ωB97M-V//r2SCAN+rVV10 predicts that the reaction O-H* + Hf(OiPr)4 → O-Hf(OiPr)3* + iPrOH (Hf(OiPr)4 = tetraisopropoxohafnium) at a full inhibitor layer of aniline (bound by aniline + OH* → C6H6N* + H2O; 4.2 per nm²) on a-HfO2 with an OH site density of 6.7 sites/nm² (A = 1.19 nm² per cell) (remark: not checked against measurements; a surface atom is drawn up, over an unknown barrier; one patch of a glass that a learned potential made) has a ΔE_rxn (separated reactants → adsorbed products) of -0.12 eV and an overall energy change of reaction from isolated reactants to isolated products of 0.52 eV.